Q: What does r2SCAN+rVV10 give for initially bare bixbyite Y2O3(111), after replacing 3.1 O per nm² by 2 Cl each (1.94 nm² cell) (remark: a rebuilt layer, which a real surface needn't reach)?
A: The surface-modification-induced change in vacuum level relative to the electrostatic potential at the slab center is 1.49 eV.

Task: estimate the r2SCAN+rVV10 result for MgO(111) pre-hydroxylated to 13.1 bridging OH per nm², with 8.7 HF per nm² subsequently adsorbed (0.92 nm² supercell) (remark: a rebuilt layer, which a real surface needn't reach).
Answer: surface-modification-induced change in vacuum level relative to the electrostatic potential at the slab center 3.33 eV

Q: What does HSE06//r2SCAN+rVV10 give for monolayer MoS2, after adsorbing 11.5 H per nm² (1.40 nm² cell) (remark: a rebuilt layer, which a real surface needn't reach)?
A: The surface-modification-induced change in vacuum level relative to the electrostatic potential at the slab center is -0.41 eV.

Task: estimate the HSE06//r2SCAN+rVV10 result for amorphous HfO2 with an initial OH coverage of 6.7 nm⁻², after substitution of 5.0 OH/nm² by F (1.20 nm² supercell) (remark: a rebuilt layer, which a real surface needn't reach; one patch of a glass that a learned potential made).
Answer: surface-modification-induced change in vacuum level relative to the electrostatic potential at the slab center 1.46 eV

Q: What does HSE06//r2SCAN+rVV10 give for initially clean β-Si3N4(10-10) with 13.6 Cl/nm² adsorbed (1.32 nm² supercell) (remark: a rebuilt layer, which a real surface needn't reach)?
A: The surface-modification-induced change in vacuum level relative to the electrostatic potential at the slab center is 0.11 eV.

Q: What does r2SCAN+rVV10 give for silicon (100)-(2×1) with a single hydrogen on each dimer atom, after 6.8 H per nm² are replaced by iodine (1.18 nm² supercell) (remark: this method missed its lab check on level shifts)?
A: The surface-modification-induced change in vacuum level relative to the electrostatic potential at the slab center is 0.50 eV.

Q: What does rev-vdW-DF2//r2SCAN+rVV10 give for hydroxylated rutile SnO2(110), with 4.7 terminal OH and 4.7 bridging OH per nm², after adsorbing 4.7 HCl per nm² (1.29 nm² supercell) (remark: sensitive to the slab's thickness)?
A: The surface-modification-induced change in vacuum level relative to the electrostatic potential at the slab center is 0.60 eV.

Q: What does HSE06//r2SCAN+rVV10 give for hydroxylated anatase TiO2(001), with 4.7 terminal OH per nm², after replacing 1.6 OH per nm² by Cl (1.28 nm² cell)?
A: The surface-modification-induced change in vacuum level relative to the electrostatic potential at the slab center is 0.47 eV.